First-principles data

According to PBEsol+D3, HgCd2SSe2 in P3m1 has a C44 of 10.44 GPa, a νH of 0.402, a longitudinal wave velocity of the polycrystalline aggregate of 3.462 km/s, a shear sound speed (polycrystalline) of 1.402 km/s and a Debye temperature ΘD from the average sound velocity of 157.6 K.

According to PET-OMat-S+D3(BJ) (machine-learned potential), Ca6SeS5 in P-62m has a C44 of 39.42 GPa, a νH of 0.231, a longitudinal wave velocity of the polycrystalline aggregate of 6.142 km/s, a shear sound speed (polycrystalline) of 3.635 km/s and a Debye temperature ΘD from the average sound velocity of 420.3 K.

According to PET-OMAD-S (machine-learned potential), LiGeP in R3m has a C44 of 21.79 GPa, a νH of 0.226, a longitudinal wave velocity of the polycrystalline aggregate of 4.979 km/s, a shear sound speed (polycrystalline) of 2.962 km/s and a Debye temperature ΘD from the average sound velocity of 372.6 K.

At the MACE-MPA-0 (machine-learned potential) level, trirutile zinc tantalate shows a C44 of 75.52 GPa, a νH of 0.301, a longitudinal wave velocity of the polycrystalline aggregate of 6.005 km/s, a shear sound speed (polycrystalline) of 3.206 km/s and a Debye temperature ΘD from the average sound velocity of 467.1 K.